Simulation summary

When intermetallic SrPd2Al in R-3m, No. 166 is calculated with DFT (r2SCAN), the density of states within about 0.2 eV of the Fermi energy is 0.432 states/eV per atom and the avg. Fermi velocity vF is 6.764 10⁵ m/s.
When intermetallic SrCuBi (11-20) in R3m, No. 160 (9.1 Å film) is calculated with hybrid DFT (HSE06), the E_vac − E_VBM is 3.58 eV.